First-principles data

| crystal | case | functional | remark | result |
|---|---|---|---|---|
| clean Ru(0001) | reaction NiCp2 → C10H9Ni* + H* (by C-H scission; NiCp2 = bis(cyclopentadienyl)nickel) at a full inhibitor layer of aniline (bound by aniline → C6H6N* + ½ H2; 1.9 per nm²), at a gas pressure of 10 Pa, in a 1.57 nm² simulation cell | transition-state theory on rev-vdW-DF2//r²SCAN+rVV10 | not checked against measurements; assumes that the H is carried off; from a constrained structure, not a true saddle; the top may be a constrained point on the way into the layer; with estimated vibrations | log₁₀ of the net reaction rate per surface site (s⁻¹) at 150 °C, side reactions ignored 4.3; log₁₀ of the net reaction rate per surface site (s⁻¹) at 250 °C, side reactions ignored 3.9; log₁₀ of the net reaction rate per surface site (s⁻¹) at 350 °C, side reactions ignored 3.1 |
| bare a-Al2O3 | tricarbonyl(2,3-dimethylbutadiene)ruthenium adsorbed, 1.11 nm² supercell | optB88-vdW//r²SCAN+rVV10 | not checked against measurements; one patch of a glass that a learned potential made | molecular adsorption energy (negative if bound) -1.32 eV |
| β-Si3N4(0001) with 6.0 OH/nm² and 6.0 NH/nm² | reaction O-H* + Ru(C6H6)(chd) → O-Ru(C6H6)(chd·H)* (Ru(C6H6)(chd) = (benzene)(1,3-cyclohexadiene)ruthenium), at a gas pressure of 10 Pa, in a 1.50 nm² simulation cell | transition-state theory on ωB97M-V//r²SCAN+rVV10 | r2SCAN+rVV10 missed its lab check on sticking probabilities; a lower path may exist; the product can fall back, so it assumes a further step that takes 1 s; the saddle may be that of another motion; the slab has a lower form | log₁₀ of the net reaction rate per surface site (s⁻¹) at 150 °C, side reactions ignored -13.1; log₁₀ of the net reaction rate per surface site (s⁻¹) at 250 °C, side reactions ignored -13.5; log₁₀ of the net reaction rate per surface site (s⁻¹) at 350 °C, side reactions ignored -13.7; log₁₀ of the net reaction rate per surface site (s⁻¹) at 450 °C, side reactions ignored -13.9 |
| hydroxylated monoclinic ZrO2(-111), with 4.5 bridging OH per nm², carrying the product of Ru(C6H6)(chd) → Ru(C6H6)* + chd | reaction Ru(C6H6)* + H2 → Ru(H2)* + C6H6 (with the co-reactant's H-H bond parted), 1.33 nm² cell, gas at 10 Pa | transition-state theory on r²SCAN+rVV10 | not checked against measurements; a lower path may exist; the adsorbed product is no minimum | log₁₀ of the net reaction rate per surface site (s⁻¹) at 150 °C, side reactions ignored -10.7; log₁₀ of the net reaction rate per surface site (s⁻¹) at 250 °C, side reactions ignored -7.4; log₁₀ of the net reaction rate per surface site (s⁻¹) at 350 °C, side reactions ignored -5.3; log₁₀ of the net reaction rate per surface site (s⁻¹) at 450 °C, side reactions ignored -3.7 |
| non-crystalline HfO2 with 6.7 surface OH groups per square nanometer | (cyclopentadienyl)tris(dimethylamido)zirconium adsorbed on a full inhibitor layer of (dimethylamino)trimethylsilane (bound by SiMe3(NMe2) + H* → SiC3H9* + C2H7N; 2.5 per nm²), 1.19 nm² supercell | transition-state theory on r²SCAN+rVV10 | not checked against measurements; one patch of a glass that a learned potential made; with estimated vibrations | Arrhenius Ea for molecular desorption at 250 °C 0.67 eV; log10 of the pre-exponential factor for molecular desorption in s⁻¹ at 250 °C 19.0; log10 of the rate constant for non-dissociative desorption in s⁻¹ at 150 °C 11.0; log10 of the rate constant for non-dissociative desorption in s⁻¹ at 250 °C 12.6 |
| bare W(110) | isopropoxodimethylaluminium adsorbed on a full inhibitor layer of butanethiol (bound by BuSH → C4H9S* + ½ H2; 6.1 per nm²), 1.48 nm² cell, gas at 10 Pa | transition-state theory on r²SCAN+rVV10 | not checked against measurements; with estimated vibrations | log₁₀ of the equilibrium fractional surface coverage of the undissociated molecule at 250 °C, reactions excluded -10.8 |
| amorphous WO3 with 4.1 OH per nm² (a model of tungsten's native oxide), carrying the product of Ru(PhEt)(Et-chd) → Ru(PhEt)* + Et-chd | H2 adsorbed, 1.46 nm² supercell | r²SCAN+rVV10 | one patch of a glass that a learned potential made; the precursor's own reaction is doubtful | minimum interatomic distance between H of the adsorbed molecule and O of the substrate surface 2.50 angstrom; net molecular charge in the adsorbed state (Bader partitioning) 0.00 e |
| bare TiN(100) | reaction Ru(cymene)(chd) → Ru(chd)* + cymene* (Ru(cymene)(chd) = (1,3-cyclohexadiene)(p-cymene)ruthenium) at a full inhibitor layer of acetic acid (bound by AcOH → C2H3O2* + ½ H2; 5.6 per nm²), less one molecule per cell,, 1.78 nm² cell, gas at 10 Pa | transition-state theory on rev-vdW-DF2//r²SCAN+rVV10 | not checked against measurements; from a constrained structure, not a true saddle; with estimated vibrations | log10[k(250 °C)/s⁻¹] for the adsorbed precursor state reacting -37.9 |
| wurtzite CoO(0001) with 5.7 bridging OH per nm² (a model of native cobalt oxide) | reaction Ru(tmm)(CO)3 → Ru(tmm)(CO)2* + CO (Ru(tmm)(CO)3 = tricarbonyl(trimethylenemethane)ruthenium) at a full inhibitor layer of (dimethylamino)trimethylsilane (bound by SiMe3(NMe2) + H* → SiC3H9* + C2H7N; 2.8 per nm²), 1.40 nm² supercell | r²SCAN+rVV10 | not checked against measurements; from a constrained structure, not a true saddle | transition-state level, with the zero of energy at the separated reactants 3.35 eV; activation energy Ea referenced to the adsorbed state 3.73 eV; ΔETS, inhibited minus uninhibited surface, each at its best site 2.66 eV |
| clean Co(0001) | reaction C6H17N2Si* → CH2* + C5H15N2Si* at a full inhibitor layer of bis(dimethylamino)dimethylsilane (bound by SiMe2(NMe2)2 → SiC6H17N2* + ½ H2; 0.7 per nm²), 1.47 nm² supercell | transition-state theory on optB88-vdW//r²SCAN+rVV10 | r2SCAN+rVV10 missed its lab check on layers' densities and losses; faster ways of decomposing weren't searched; the product can fall back, so it assumes a further step that takes 1 s; the products may lie far above their lowest places; with estimated vibrations | log₁₀ of the net reaction rate per surface site (s⁻¹) at 150 °C, side reactions ignored 0.4; log₁₀ of the net reaction rate per surface site (s⁻¹) at 250 °C, side reactions ignored 0.2; log₁₀ of the net reaction rate per surface site (s⁻¹) at 350 °C, side reactions ignored 0.1; log₁₀ of the net reaction rate per surface site (s⁻¹) at 450 °C, side reactions ignored 0.0 |
| W(110) with 0.5 ML O in threefold hollows (2×1) versus amorphous SiO2 with 4.1 OH per nm² | initial uptake of RuO4 with no inhibitor, precursor pressure of 10 Pa | transition-state theory on optB88-vdW//r²SCAN+rVV10 (no better than guessing on published processes) | r2SCAN+rVV10 missed its lab check on sticking probabilities; first steps on ideal surfaces, not a film's selectivity; one patch of a glass that a learned potential made; the limits are for a further step that takes 1 s or no time; the slab has a lower form; this approach missed its lab check on selectivity; uptake on O-covered W may be too high | lower limit of log10 of the uptake rate on O-covered W over that on SiO2 at 150 °C 10.1; lower limit of log10 of the uptake rate on O-covered W over that on SiO2 at 250 °C 9.0; lower limit of log10 of the uptake rate on O-covered W over that on SiO2 at 350 °C 8.2; upper bound of log₁₀(rA/rB) with A = O-covered W and B = SiO2 at 150 °C 22.2; upper bound of log₁₀(rA/rB) with A = O-covered W and B = SiO2 at 250 °C 21.1; upper bound of log₁₀(rA/rB) with A = O-covered W and B = SiO2 at 350 °C 20.3 |
| Si(100)-(2×1), with one H on each dimer atom | reaction Si-H* + Mo(NtBu)2(NMe2)2 → Si-(Mo(NtBu)2(NMe2)2·H)* (Mo(NtBu)2(NMe2)2 = bis(tert-butylimido)bis(dimethylamido)molybdenum), 2.36 nm² cell, gas at 10 Pa | transition-state theory on HSE06-D3(BJ)//r²SCAN+rVV10 | r2SCAN+rVV10 missed its lab check on sticking probabilities; the product can fall back, so it assumes a further step that takes 1 s; with estimated vibrations | log₁₀ of the net reaction rate per surface site (s⁻¹) at 150 °C, side reactions ignored -6.6; log₁₀ of the net reaction rate per surface site (s⁻¹) at 250 °C, side reactions ignored -6.8; log₁₀ of the net reaction rate per surface site (s⁻¹) at 350 °C, side reactions ignored -8.2; log₁₀ of the net reaction rate per surface site (s⁻¹) at 450 °C, side reactions ignored -9.1 |
| Cu2O(100) with 5.6 bridging OH per nm² (a model of copper's native oxide), carrying the product of O-H* + Ru(EtCp)(dmpd) → O-Ru(EtCp)* + Hdmpd | reaction Ru(EtCp)* + H2 → RuH* + EtCpH, at a gas pressure of 10 Pa, in a 1.43 nm² simulation cell | transition-state theory on HSE06-D3(BJ)//r²SCAN+rVV10 | not checked against measurements; a spin crossing wasn't calculated; its electronic state is in doubt; the precursor's own reaction is doubtful; the product can fall back, so it assumes a further step that takes 1 s | log₁₀ of the net reaction rate per surface site (s⁻¹) at 150 °C, side reactions ignored -14.3; log₁₀ of the net reaction rate per surface site (s⁻¹) at 250 °C, side reactions ignored -13.6; log₁₀ of the net reaction rate per surface site (s⁻¹) at 350 °C, side reactions ignored -13.1; log₁₀ of the net reaction rate per surface site (s⁻¹) at 450 °C, side reactions ignored -11.2 |
| amorphous MoO3, OH coverage 4.1 nm⁻² (native MoOx model) | reaction O-H* + Ru(EtCp)2 → O-Ru(EtCp)* + EtCpH (Ru(EtCp)2 = bis(ethylcyclopentadienyl)ruthenium) at a full inhibitor layer of 3-hexyne (bound by hexyne + H* → C6H11*; 2.7 per nm²), less one molecule per cell,, at a gas pressure of 10 Pa, in a 1.46 nm² simulation cell | transition-state theory on r²SCAN+rVV10 | not checked against measurements; an unconfirmed saddle; one patch of a glass that a learned potential made; the separated products may be too high; with estimated vibrations | log₁₀ of the net reaction rate per surface site (s⁻¹) at 150 °C, side reactions ignored -17.3; log₁₀ of the net reaction rate per surface site (s⁻¹) at 250 °C, side reactions ignored -14.2; log₁₀ of the net reaction rate per surface site (s⁻¹) at 350 °C, side reactions ignored -12.1 |
| clean Cu(111) | reaction [C4H9S]* + Si(OH)(OtBu)3 → OH* + [C4H9S]Si(OtBu)3 (Si(OH)(OtBu)3 = tris(tert-butoxy)(hydroxy)silane) at a full inhibitor layer of butanethiol (bound by BuSH → C4H9S* + ½ H2; 6.1 per nm²), less one molecule per cell,, at a gas pressure of 10 Pa, in a 1.48 nm² simulation cell | transition-state theory on r²SCAN+rVV10 | not checked against measurements; a surface atom is drawn up, over an unknown barrier; an inhibitor lifts off the surface, over an unknown barrier; from a constrained structure, not a true saddle; the final products' energy is unknown; with estimated vibrations | log₁₀ of the net reaction rate per surface site (s⁻¹) at 150 °C, side reactions ignored -42.3; log₁₀ of the net reaction rate per surface site (s⁻¹) at 250 °C, side reactions ignored -34.6; log₁₀ of the net reaction rate per surface site (s⁻¹) at 350 °C, side reactions ignored -29.3 |
| amorphous Ta2O5 with 4.7 OH/nm² after O-H* + Ru(cymene)(chd) → O-Ru(cymene)(chd·H)* | reaction Ru(cymene)(chd·H)* + H2 → RuH(cymene)(chd·H)* + H* (with that H on an atom that held the fragment), at a gas pressure of 10 Pa, in a 1.27 nm² simulation cell | transition-state theory on rev-vdW-DF2//r²SCAN+rVV10 | not checked against measurements; a by-product's leaving isn't counted; a lower path may exist; a product has no bond to the surface, and might desorb; one patch of a glass that a learned potential made; other bonds change too; the product can fall back, so it assumes a further step that takes 1 s; the slab has a lower form; with estimated vibrations | log₁₀ of the net reaction rate per surface site (s⁻¹) at 150 °C, side reactions ignored -8.0; log₁₀ of the net reaction rate per surface site (s⁻¹) at 250 °C, side reactions ignored -6.9; log₁₀ of the net reaction rate per surface site (s⁻¹) at 350 °C, side reactions ignored -7.5; log₁₀ of the net reaction rate per surface site (s⁻¹) at 450 °C, side reactions ignored -7.9 |
| model Ru native oxide: disordered RuO2 overlayer on Ru(0001), 3.8 OH per nm² | reaction Ru(EtCp)2 → C14H17Ru* + H* (by C-H scission, and then H2O leaves to the gas; Ru(EtCp)2 = bis(ethylcyclopentadienyl)ruthenium) at a full inhibitor layer of pyridine (bound by pyridine → pyridine*; 1.9 per nm²), 1.57 nm² supercell | optB88-vdW//r²SCAN+rVV10 | not checked against measurements; its electronic state is in doubt; one patch of a glass that a learned potential made; the reference layer relaxed to a lower form | transition-state level, with the zero of energy at the separated reactants 0.03 eV; activation energy Ea referenced to the adsorbed state 1.42 eV; ΔETS, inhibited minus uninhibited surface, each at its best site 0.55 eV; final-state energy with products adsorbed, relative to reactants at infinite separation -0.51 eV; reaction energy from the separated reactants to the separated products 0.16 eV |
| hydroxylated h-La2O3(0001) with 10.0 OH nm⁻² | reaction O-H* + RuO4 → O-RuO3(OH)*, 1.20 nm² supercell | optB88-vdW//r²SCAN+rVV10 | not checked against measurements; the slab has a lower form; the surface has many forms, and lower ones may exist | energy of the adsorbed products relative to the separated reactants, with surface annealing -0.63 eV |
| Mo(110), with half a layer of O in threefold hollows (2×1) | (cyclopentadienyl)tris(dimethylamido)hafnium adsorbed, 1.12 nm² cell, gas at 10 Pa | transition-state theory on optB88-vdW//r²SCAN+rVV10 | not checked against measurements; crowded by its periodic images | log₁₀ of the equilibrium fractional surface coverage of the undissociated molecule at 250 °C, reactions excluded -3.8 |
| non-crystalline SiO2 with 4.1 surface OH groups per square nanometer | reaction O-H* + Co(iPr-amd)2 → O-Co(iPr-amd)* + HiPr-amd (Co(iPr-amd)2 = bis(N,N'-diisopropylacetamidinato)cobalt) at a full inhibitor layer of (dimethylamino)trimethylsilane (bound by SiMe3(NMe2) + H* → SiC3H9* + C2H7N; 2.8 per nm²), less one molecule per cell,, at a gas pressure of 10 Pa, in a 1.45 nm² simulation cell | transition-state theory on ωB97M-V//r²SCAN+rVV10 | not checked against measurements; one patch of a glass that a learned potential made; the slab has a lower form; with estimated vibrations | Arrhenius activation energy referenced to the adsorbed state at 250 °C 0.25 eV; log10[k(250 °C)/s⁻¹] for the adsorbed precursor state reacting 8.5; log10 of the back-reaction rate constant in s⁻¹ at 250 °C 4.1; Arrhenius activation energy for desorption of the gaseous product at 250 °C 1.43 eV; lg(k_des/s⁻¹) for gaseous product desorption, T = 250 °C 5.4; log10 of the reaction probability at 250 °C -3.6 |